DFT results

formula; space group; system; method; remark; result
the gas-phase protolysis SiH(N(CH3)2)3 + PH3 → CH3N(CH3)SiH(PH2)N(CH3)CH3 + HN(CH3)2; -; -; ωB97X-D3(BJ); -; "Si-P distance (new bond in the first product) 2.25 Å; Si-P Mayer bond order (new bond in the first product) 1.05; Hirshfeld charge on the Si in the first product 0.34 e; H-N distance (new bond in the second product) 1.01 Å; H-N Mayer bond order (new bond in the second product) 0.98"
rhombohedral LaAlO3; R-3c; N on O's site next to a vacancy of Al, charge +2, C1 symmetry, local vibrational mode: the 2nd highest of 3 found about its light atoms, an asymmetric O-N-O stretch; HSE06 at r²SCAN's lattice; its lab check passed, but had no case like this; harmonic wavenumber 1334 cm-1
an extra Ge atom in amorphous Ru70Ta30; -; relaxed from the largest voids, mean over sites; RPBE on r²SCAN geometries; "not checked against measurements; a learned potential made the glass; other atoms move most in some hops"; solution energy at the easiest hop's saddle (against bulk Ge) 0.80 eV
amorphous InGaZnO_x (In/Ga/Zn molar ratio 1/4/1); -; "H atom (neighbours Ga at 1.60 Å (which has 3 O), In at 2.06 Å (5 O); nearest O at 2.66 and 2.69 Å) at an O vacancy holding one H (charge 0; as H on metal; the missing O was bonded to 1 In and 2 Ga; nearest metals Ga at 1.7 Å, In at 2.2 Å, Ga at 2.9 Å, Ga at 3.2 Å and Ga at 3.6 Å)"; r²SCAN; "not checked against measurements; a learned potential made the glass; it may ionize in a larger cell; this form is never the stable one in HSE06"; "isotropic ¹H hyperfine coupling 4.8 MHz; principal ¹H hyperfine value (smallest in size) 3.7 MHz; principal ¹H hyperfine value (middle in size) 4.0 MHz; principal ¹H hyperfine value (largest in size) 6.7 MHz"
tetragonal HfSiO4 (hafnium(IV) silicate); I4_1/amd; hafnium-site nickel (Ni_Hf), lowest-energy configuration for each charge state; HSE; "the supercell may bias an open shell's anisotropy; not checked against measurements"; "slope of the formation energy with tensile biaxial strain in the (001) plane (charge -1, Fermi level at the valence band top) 97 meV/%; slope of the formation energy with tensile strain under uniaxial stress along [100] (charge -1, Fermi level at the valence band top, minimum over orientations) 29 meV/%; slope of the formation energy with tensile strain under uniaxial stress along [100] (charge -1, Fermi level at the valence band top, maximum over orientations) 63 meV/%"
the second intermediate in the aqueous cleavage of the Si-Ge bond of SiH(OH)2-GeH3 (a cluster model of SiGe) by water (helped by NH3); -; "3 further explicit waters, etchant at 1 mol/L, associative path; at this point: with the bond broken and a new group on the center"; B3LYP-D4/C-PCM; -; Si-Ge distance (bond to the leaving group) 5.269 Å
InGaZnO4:Y (R3m, 11.1% substitution on the Ga site, [Y] = 1.4×10²¹ cm⁻³); -; layered crystal, Ga and Zn never sharing a layer, neutral dopant supercell, cell not relaxed after doping (undoped r2SCAN lattice), m site; r²SCAN; "not checked against measurements; the cell's shape limits the site symmetry"; "mean nearest-neighbor distance of Y 2.140 Å; shortest nearest-neighbor distance of Y 2.110 Å; longest nearest-neighbor distance of Y 2.194 Å; displacement of Y from the lattice site 0.06 Å; mean nearest-neighbor distance of the replaced atom in the undoped host 1.932 Å"
diamond cubic elemental silicon; Fd-3m; selenium at a substitutional site (Se_Si), neutral charge state; r²SCAN; rough, as its electronic state depends on the k-points; displacement of Se from the lattice site 0.01 Å
Ti_Si substitutional defect at the Σ11 (113) symmetric [1-10]-tilt grain boundary in fluorite NiSi2; -; Si-site substitution at the loosest site, GB area per solute 0.72 nm²; r²SCAN; "not checked against measurements; the solute relaxes over 1 Å off that site"; segregation energy from a substitutional site in bulk NiSi2 (negative if bound) -0.16 eV
monoclinic InGaZnO4 (indium gallium zinc oxide); P2/m; vacancy–gallium complex (V_Zn–Ga_Zn), cation-ordered structure, total magnetic moment 1 μB for q = +2 and 0 μB for q = +1; r²SCAN + one-dimensional multiphonon theory with HSE06 coupling; "one charge is never the lowest (negative U); from an extrapolated curve; other routes probably dominate; such values missed their lab check badly, and real capture can be far faster"; direct multiphonon capture cross-section at 300 K (electron capture at charge +2) 6.6e-15 cm²
c-diindium trioxide; -; indium-site manganese (Mn_In), In sublattice position coordinated by 6 O atoms, mean separation 2.18 Å, total spin magnetization 3 μB (charge state +1), 4 μB (charge state 0), metastable state of the 0 defect; r²SCAN; "one charge would lose its carrier to a band; the host also self-traps holes; such values missed their lab check"; emission width at 0 K (hole capture at charge 0) 0.48 eV
InAl3As4; P-43m; Ru on In's site, an ordered alloy; HSE; -; emission width at 300 K (electron capture at charge +1) 0.25 eV